DFT results

3C-silicon carbide (space group No. 216), Rh_Si, charge +1, no free-carrier scattering, 1e20 defects/cm³, 300 K, relaxation-time approximation | HSE06 (partly with r2SCAN force constants) + T-matrix and Boltzmann transport (remark: the same calculation in r2SCAN missed its lab check on dopants that give free carriers; the defect's scattering is probably a little low; may not be converged in the phonon mesh; from a small supercell, whose images affect the defect strongly) | ν at 50% cumulative κ_L 2.6 THz | phonon mean free path at 50% cumulative thermal conductivity 960 nm